DFT results

According to vdW-DF2, atomic S adsorbed on Ir(111), with a quarter layer of O in fcc hollows (2×2) (coverage 0.98 per nm²) has a d_min(S_ads-Ir_surf) of 2.35 Å.